Simulation summary

Nb2CAs MAX phase
functional: B3LYP
Debye temperature: 559 K
observed: Debye temperature 520 K (211 MAX phase, calorimetric)